Simulation summary

[MS2] Sc3CuZn2CdSi2 (Amm2) (remark: doubtful: it includes the strain energy of another functional's geometry): energy of mixing from Sc3CuZn3Si2 and Sc3CuCd3Si2 in the P-62m structure = 5.135 meV/atom